Simulation summary

Q: What does r²SCAN give for an O atom (bonded to 1 In and 2 Ga; 3.83 Å from the defect) at an O vacancy (charge 0; the missing O was bonded to 3 Ga; nearest metals Ga at 1.9 Å, Ga at 2.2 Å, Ga at 2.4 Å, Ga at 2.6 Å and Ga at 3.9 Å) in a-InGaO (In:Ga = 1:5) (remark: such values missed their lab check; a learned potential made the glass)?
A: The quadrupole coupling C_Q of ¹⁷O is 4.84 MHz and the field-gradient asymmetry η is 0.54.

Task: estimate the HSE06 on r²SCAN geometries result for an O atom (bonded to 1 In, 1 Ga and 1 Zn; to 2 In, 1 Ga and 1 Zn without the defect; 2.59 Å from the defect) at an O vacancy (charge +2; the missing O was bonded to 4 In; nearest metals In at 2.3 Å, In at 2.5 Å, In at 2.6 Å, Zn at 3.2 Å and In at 3.4 Å) in a-InGaZnO (In:Ga:Zn = 4:2:3) (remark: such values missed their lab check; a learned potential made the glass; the sign means little, as η is near 1).
Answer: quadrupole coupling C_Q of ¹⁷O 4.36 MHz

Q: What does HSE06 on r²SCAN geometries give for an O atom (bonded to 2 In and 1 Ga; to 3 In and 1 Ga without the defect; 3.33 Å from the defect) at interstitial H (charge -1; as a hydroxyl; nearest metals In at 2.4 Å, Ga at 2.6 Å, In at 2.8 Å, Ga at 3.1 Å and Ga at 3.3 Å) in a-InGaO (In:Ga = 1:1) (remark: such values missed their lab check; a learned potential made the glass; metals trap two of the electrons, and in HSE06 such forms are almost never as stable as charge +1)?
A: The quadrupole coupling C_Q of ¹⁷O is 5.76 MHz.

Task: estimate the LAK on r²SCAN geometries result for an O atom (bonded to 4 In at 2.13 to 2.28 Å) in a-InZnO (In:Zn = 5:1) (quenched, defect-free, sample ID 3) (remark: such values missed their lab check; a learned potential made the glass).
Answer: quadrupole coupling C_Q of ¹⁷O 3.33 MHz

Task: estimate the HSE06 on r²SCAN geometries result for an O atom (bonded to 1 In and 2 Ga; 3.67 Å from the defect) at an O vacancy holding one H (charge -1; as H on metal; the missing O was bonded to 1 In and 2 Ga; nearest metals In at 1.8 Å, Ga at 1.8 Å, Ga at 2.4 Å, Zn at 2.8 Å and In at 2.9 Å) in a-InGaZnO (In:Ga:Zn = 2:3:1) (remark: such values missed their lab check; a learned potential made the glass; metals trap two of the electrons, and in HSE06 such forms are almost never as stable as charge +1).
Answer: quadrupole coupling C_Q of ¹⁷O 4.53 MHz

Q: What does r²SCAN with semicore states give for an O atom (bonded to 3 In and 1 Zn at 1.96 to 2.37 Å) in a-InGaZnO (In:Ga:Zn = 2:1:3) (quenched, defect-free, sample ID 6) (remark: such values missed their lab check; a learned potential made the glass)?
A: The quadrupole coupling C_Q of ¹⁷O is 2.70 MHz.

Q: What does r²SCAN give for an O atom (bonded to 3 Ga; 2.50 Å from the defect) at an O vacancy (charge +2; the missing O was bonded to 3 Ga; nearest metals Ga at 1.8 Å, Ga at 2.0 Å, Ga at 2.4 Å, Ga at 3.2 Å and Ga at 3.2 Å) in a-GaZnO (Ga:Zn = 5:1) (remark: such values missed their lab check; a learned potential made the glass)?
A: The quadrupole coupling C_Q of ¹⁷O is 6.53 MHz and the field-gradient asymmetry η is 0.40.

Q: What does LAK on r²SCAN geometries give for an O atom (bonded to 4 In; 2.94 Å from the defect) at an O vacancy (charge 0; the missing O was bonded to 4 In; nearest metals In at 2.0 Å, In at 2.0 Å, In at 2.5 Å, In at 2.6 Å and In at 3.3 Å) in a-InZnO (In:Zn = 2:1) (remark: such values missed their lab check; a learned potential made the glass; it may ionize in a larger cell; includes a lasting rearrangement of the glass)?
A: The quadrupole coupling C_Q of ¹⁷O is 2.10 MHz.

Task: estimate the LAK on r²SCAN geometries result for an O atom (bonded to 2 In and 1 Ga at 1.91 to 2.15 Å) (the lower in coupling of 2 such) in amorphous In-Ga oxide (In:Ga = 1:2) (defect-free, quenched sample 3) (remark: such values missed their lab check; a learned potential made the glass).
Answer: quadrupole coupling C_Q of ¹⁷O -2.73 MHz

Q: What does LAK on r²SCAN geometries give for an O atom (bonded to 3 Ga; 3.25 Å from the defect) at an O vacancy holding one H (charge +1; as H on metal; the missing O was bonded to 2 Ga and 1 Zn; nearest metals Ga at 1.6 Å, Zn at 1.9 Å, Ga at 2.1 Å, Zn at 3.4 Å and Zn at 3.7 Å) in a-GaZnO (Ga:Zn = 2:1) (remark: such values missed their lab check; a learned potential made the glass)?
A: The quadrupole coupling C_Q of ¹⁷O is 3.37 MHz.

Q: What does HSE06 on r²SCAN geometries give for an O atom (neighbours Ga at 1.84 Å (which has 5 O), In at 2.09 Å (4 O), In at 2.17 Å (5 O); 2.44 Å from the defect) at an O vacancy holding two H (charge 0; as two H on metals; the missing O was bonded to 2 In and 1 Ga; nearest metals Ga at 1.9 Å, In at 2.0 Å, In at 2.1 Å, In at 3.4 Å and In at 3.8 Å) in a-InGaO (In:Ga = 2:1) (remark: such values missed their lab check; a learned potential made the glass; the structure isn't a minimum in HSE06; includes a lasting rearrangement of the glass)?
A: The quadrupole coupling C_Q of ¹⁷O is 4.52 MHz and the field-gradient asymmetry η is 0.28.

Task: estimate the HSE06 on r²SCAN geometries result for an O atom (bonded to 4 Zn; 2.67 Å from the defect) at interstitial H (charge -1; as a hydroxyl; nearest metals Zn at 2.4 Å, Zn at 2.7 Å, Zn at 2.7 Å, In at 2.8 Å and In at 2.9 Å) in a-InZnO (In:Zn = 1:3) (remark: such values missed their lab check; a learned potential made the glass; it may ionize in a larger cell; metals trap two of the electrons, and in HSE06 such forms are almost never as stable as charge +1; includes a lasting rearrangement of the glass).
Answer: quadrupole coupling C_Q of ¹⁷O -1.94 MHz

Task: estimate the r²SCAN result for an O atom (bonded to 4 In; 3.76 Å from the defect) at an O vacancy holding two H (charge +2; as one H on metal and a hydroxyl; the missing O was bonded to 3 In; nearest metals In at 2.2 Å, In at 2.3 Å, In at 2.4 Å, In at 3.2 Å and In at 3.2 Å) in In₂O₃ with an amorphous structure (remark: such values missed their lab check; a learned potential made the glass).
Answer: quadrupole coupling C_Q of ¹⁷O -2.09 MHz and field-gradient asymmetry η 0.68

Task: estimate the LAK on r²SCAN geometries result for an O atom (bonded to 2 Ga and 1 Zn; 2.62 Å from the defect) at interstitial H (charge -1; as H on metal; nearest metals Ga at 1.5 Å, Ga at 2.7 Å, Ga at 2.8 Å, Ga at 3.2 Å and Zn at 3.3 Å) in low-density a-InGaZnO₄ (ρ = 5.53 g/cm³) (remark: such values missed their lab check; a learned potential made the glass; usually not the lowest form at this charge; includes a lasting rearrangement of the glass).
Answer: quadrupole coupling C_Q of ¹⁷O -4.63 MHz

Task: estimate the LAK on r²SCAN geometries result for an O atom (bonded to 1 Ga and 2 Zn; 3.08 Å from the defect) at interstitial H (charge -1; as a hydroxyl; nearest metals Zn at 2.4 Å, Zn at 2.5 Å, Ga at 2.6 Å, Zn at 2.7 Å and Ga at 2.9 Å) in a-GaZnO (Ga:Zn = 1:1) (remark: such values missed their lab check; a learned potential made the glass; metals trap two of the electrons).
Answer: quadrupole coupling C_Q of ¹⁷O 3.74 MHz

Q: What does LAK on r²SCAN geometries give for an O atom (bonded to 1 Ga and 3 Zn; 3.72 Å from the defect) at interstitial H (charge -1; as a hydroxyl; nearest metals Zn at 2.5 Å, Ga at 2.5 Å, Zn at 2.6 Å, Zn at 2.7 Å and Zn at 3.0 Å) in a-GaZnO (Ga:Zn = 1:2) (remark: such values missed their lab check; a learned potential made the glass; metals trap two of the electrons, and in HSE06 such forms are almost never as stable as charge +1; includes a lasting rearrangement of the glass)?
A: The quadrupole coupling C_Q of ¹⁷O is 1.88 MHz.

Task: estimate the LAK on r²SCAN geometries result for an O atom (bonded to 2 In and 2 Zn; 3.32 Å from the defect) at an O vacancy with one H 2.4 Å away (charge -1; as H on metal; the missing O was bonded to 2 In, 1 Ga and 1 Zn; the metals nearest to the vacant site are In at 1.5 Å, In at 1.8 Å, Zn at 2.6 Å, Ga at 2.9 Å and Zn at 3.7 Å) in a-InGaZnO (In:Ga:Zn = 5:1:3) (remark: such values missed their lab check; a learned potential made the glass; it may ionize in a larger cell; metals trap two of the electrons, and in HSE06 such forms are almost never as stable as charge +1).
Answer: quadrupole coupling C_Q of ¹⁷O -2.13 MHz

Task: estimate the r²SCAN with semicore states result for an O atom (bonded to 3 In and 1 Zn at 1.98 to 2.28 Å) in amorphous In-Ga-Zn oxide (In:Ga:Zn = 2:1:1) (defect-free, quenched sample 8) (remark: such values missed their lab check; a learned potential made the glass).
Answer: quadrupole coupling C_Q of ¹⁷O 1.70 MHz

Task: estimate the r²SCAN result for an O atom (bonded to 1 In and 2 Ga; to 3 In and 1 Ga without the defect; 2.72 Å from the defect) at an O vacancy holding one H (charge -1; as H on metal; the missing O was bonded to 2 In and 2 Ga; nearest metals Ga at 1.6 Å, Ga at 1.7 Å, In at 2.5 Å, In at 2.9 Å and In at 3.5 Å) in a-InGaZnO (In:Ga:Zn = 3:2:1) (remark: such values missed their lab check; a learned potential made the glass; metals trap two of the electrons, and in HSE06 such forms are almost never as stable as charge +1; includes a lasting rearrangement of the glass).
Answer: quadrupole coupling C_Q of ¹⁷O 4.12 MHz and field-gradient asymmetry η 0.84

Q: What does LAK on r²SCAN geometries give for an O atom (bonded to 1 Ga and 2 Zn; 2.90 Å from the defect) at an O vacancy (charge 0; the missing O was bonded to 1 Ga and 3 Zn; nearest metals Zn at 1.4 Å, Ga at 1.6 Å, Zn at 2.4 Å, Zn at 2.6 Å and Zn at 3.3 Å) in a-InGaZnO (In:Ga:Zn = 1:3:6) (remark: such values missed their lab check; a learned potential made the glass; includes a lasting rearrangement of the glass)?
A: The quadrupole coupling C_Q of ¹⁷O is 5.31 MHz.

Task: estimate the HSE06 on r²SCAN geometries result for an O atom (bonded to 2 In and 1 Ga; 2.77 Å from the defect) at interstitial H (charge -1; as H on metal; nearest metals Ga at 1.6 Å, Ga at 1.9 Å, Zn at 3.1 Å, In at 3.1 Å and Ga at 3.4 Å) in a-InGaZnO (In:Ga:Zn = 2:1:2) (remark: such values missed their lab check; a learned potential made the glass; usually not the lowest form at this charge; includes a lasting rearrangement of the glass).
Answer: quadrupole coupling C_Q of ¹⁷O 6.59 MHz

Task: estimate the LAK on r²SCAN geometries result for an O atom (bonded to 3 Ga; 2.98 Å from the defect) at an O vacancy (charge 0; the missing O was bonded to 1 In and 3 Ga; nearest metals Ga at 1.5 Å, Ga at 2.0 Å, Ga at 2.4 Å, In at 2.5 Å and Ga at 3.2 Å) in a-InGaZnO (In:Ga:Zn = 1:4:1) (remark: such values missed their lab check; a learned potential made the glass).
Answer: quadrupole coupling C_Q of ¹⁷O 4.90 MHz

Q: What does LAK on r²SCAN geometries give for an O atom (bonded to 4 Zn at 1.87 to 1.96 Å) in a-GaZnO (Ga:Zn = 1:5) (quenched, defect-free, sample ID 6) (remark: such values missed their lab check; a learned potential made the glass)?
A: The quadrupole coupling C_Q of ¹⁷O is -1.47 MHz.

Q: What does r²SCAN give for an O atom (bonded to 2 In and 2 Zn; 3.43 Å from the defect) at an O vacancy holding one H (charge +1; as H on metal; the missing O was bonded to 5 Zn; nearest metals Zn at 1.9 Å, Zn at 2.0 Å, Zn at 2.1 Å, Zn at 2.4 Å and Zn at 2.5 Å) in amorphous In-Zn oxide (In:Zn = 1:2) (remark: such values missed their lab check; a learned potential made the glass)?
A: The quadrupole coupling C_Q of ¹⁷O is -2.22 MHz and the field-gradient asymmetry η is 0.56.

Task: estimate the LAK on r²SCAN geometries result for an O atom (bonded to 3 Ga; 2.06 Å from the defect) at an O vacancy (charge +2; the missing O was bonded to 3 Ga; nearest metals Ga at 1.6 Å, Ga at 2.5 Å, Ga at 2.7 Å, Ga at 3.2 Å and Ga at 3.3 Å) in Ga₂O₃ with an amorphous structure (remark: such values missed their lab check; a learned potential made the glass).
Answer: quadrupole coupling C_Q of ¹⁷O 5.52 MHz

Q: What does r²SCAN give for an O atom (bonded to 2 In and 1 Ga; 2.74 Å from the defect) at an O vacancy holding one H (charge +1; as H on metal; the missing O was bonded to 2 In and 1 Ga; nearest metals In at 1.9 Å, In at 2.1 Å, Ga at 2.8 Å, Zn at 3.3 Å and Ga at 3.4 Å) in a-InGaZnO (In:Ga:Zn = 1:3:2) (remark: such values missed their lab check; a learned potential made the glass)?
A: The quadrupole coupling C_Q of ¹⁷O is 2.98 MHz and the field-gradient asymmetry η is 0.80.

Task: estimate the HSE06 on r²SCAN geometries result for an O atom (bonded to 1 In, 1 Ga and 2 Zn; 3.09 Å from the defect) at an O vacancy holding one H (charge +1; as H on metal; the missing O was bonded to 2 In and 2 Zn; nearest metals Zn at 1.7 Å, In at 2.2 Å, In at 2.5 Å, Zn at 2.7 Å and Ga at 3.2 Å) in a-InGaZnO (In:Ga:Zn = 1:1:2) (remark: such values missed their lab check; a learned potential made the glass).
Answer: quadrupole coupling C_Q of ¹⁷O -2.35 MHz

Q: What does HSE06 on r²SCAN geometries give for an O atom (bonded to 1 In, 2 Ga and 1 Zn; 3.01 Å from the defect) at an O vacancy holding one H (charge -1; as H on metal; the missing O was bonded to 1 In and 2 Ga; nearest metals Ga at 1.9 Å, Ga at 1.9 Å, Zn at 3.0 Å, Ga at 3.1 Å and Ga at 3.2 Å) in a-InGaZnO (In:Ga:Zn = 1:2:1) (remark: such values missed their lab check; a learned potential made the glass; it may ionize in a larger cell; metals trap two of the electrons, and in HSE06 such forms are almost never as stable as charge +1; includes a lasting rearrangement of the glass)?
A: The quadrupole coupling C_Q of ¹⁷O is -2.56 MHz.

Task: estimate the HSE06 on r²SCAN geometries result for an O atom (bonded to 4 In; 3.62 Å from the defect) at an O vacancy (charge 0; the missing O was bonded to 4 In; nearest metals In at 2.0 Å, In at 2.1 Å, In at 2.5 Å, In at 2.7 Å and Ga at 3.4 Å) in a-InGaZnO (In:Ga:Zn = 4:1:1) (remark: such values missed their lab check; a learned potential made the glass).
Answer: quadrupole coupling C_Q of ¹⁷O 2.42 MHz

Task: estimate the r²SCAN result for an O atom (bonded to 1 In and 2 Ga; 3.14 Å from the defect) at an O vacancy (charge +2; the missing O was bonded to 2 In and 1 Ga; nearest metals Ga at 2.0 Å, In at 2.5 Å, In at 3.0 Å, In at 3.2 Å and Ga at 3.4 Å) in a-InGaO (In:Ga = 3:1) (remark: such values missed their lab check; a learned potential made the glass; includes a lasting rearrangement of the glass).
Answer: quadrupole coupling C_Q of ¹⁷O 5.24 MHz and field-gradient asymmetry η 0.05